Calculated properties

1. hydroxylated anatase TiO2(001) surface with a terminal OH density of 4.7 nm⁻², reaction O-H* + Ti(OiPr)4 → O-Ti(OiPr)3* + iPrOH (first ligand exchange), 1.28 nm² slab cell: transition-state theory on HSE06-D3(BJ)//r2SCAN+rVV10 (remark: r2SCAN+rVV10 missed its lab check on barriers; a barrierless path may exist; a lower path may exist; the products lie above the transition state) log10 k (s⁻¹) for barrier crossing from the adsorbed state, 100 °C 10.7, log10 k (s⁻¹) for barrier crossing from the adsorbed state, 200 °C 11.1, log10 k (s⁻¹) for barrier crossing from the adsorbed state, 300 °C 11.3, log10 k (s⁻¹) for barrier crossing from the adsorbed state, 400 °C 11.5
2. aqueous conversion of [VO(C2O4)(OH)(H2O)2] (distorted octahedral, singlet, ligand bound by 2 carboxyl O) to [VO2(C2HO4)(H2O)2] (octahedral, singlet, ligand bound by 2 carboxyl O, protonated at carboxyl O), balanced by liquid water; ligand, in any protonation state: oxalate: LC-ωPBE-D3(BJ)/SMD//B3LYP-D4 with no outer waters (remark: not checked against measurements) standard Gibbs energy change at 25 °C 8.3 kJ/mol
3. germanium (Fd-3m, #227), B substituting for Ge at an intrinsic stacking fault (ISF) on (111), 0 charge state, its own carrier present, heavy-doping regime: PBEsol on rescaled r2SCAN geometries (VASP) (remark: not checked against measurements) segregation energy at the site closest to the fault plane (negative = bound) 0.039 eV, ΔE_seg (most favorable site near the fault, negative = segregation favored) -0.010 eV
4. clean Pt(111) single-crystal surface, ordered monolayer of the thiol C12H10S (R-SH → RS* + ½ H2, R = biphenyl-4-yl), coverage 3.75 molecules nm⁻², 1 per surface cell: optB88-vdW on rev-vdW-DF2 geometries (remark: not checked against measurements) energy of reaction per attached molecule starting from the unfunctionalised substrate and the gas (negative if downhill) -2.28 eV
5. a free-standing (100) film of 6 cation layers cut from polar orthorhombic (Pca21) HfO2, polar axis c, with 2 × (O replaced by NH) on each face per 25 Å² cell: r2SCAN+rVV10 (remark: not checked against measurements) E_surf (mean of both faces, relative to the crystal and free NH3 and H2O at 0 K) 3.34 J m-2, energy with respect to the bulk monoclinic (P21/c) phase and isolated NH3 and H2O molecules at 0 K 922.3 meV per cation, energy of the parent bulk crystal relative to the bulk monoclinic (P21/c) phase 44.8 meV per cation, E(products) − E(reactants) per O replaced by NH when the bare slab reacts with NH3 and liberates H2O 1.066 eV
6. SiHOC(CH3)(CHC(CH3)(O))* → SiOC(CH3)(CHC(CH3)(O))* + H* on Co(0001): RPBE//rev-vdW-DF2 reaction barrier measured from the adsorbed reactant 0.60 eV
7. gaseous TiOCl⁻, triplet, anion of: chlorooxotitanium: ωB97X-D3(BJ) zero-point energy EZP 0.090 eV
8. non-crystalline Al2O3 with 7.2 surface OH groups per square nanometer, reaction [C3H4F3S]* + MoO2Cl2 → Cl* + [C3H4F3S]MoO2Cl at a full inhibitor layer of CF3C2H4SH (bound by CF3C2H4SH + OH* → C3H4SF3* + H2O; 2.7 per nm²), A = 1.11 nm², P = 10 Pa: transition-state theory on rev-vdW-DF2//r2SCAN+rVV10 (remark: not checked against measurements; no saddle was found; one patch of a glass that a learned potential made; the products lie above the transition state; the slab has a lower form; with estimated vibrations) log10 of the fraction of impinging molecules that react at 400 °C 0.0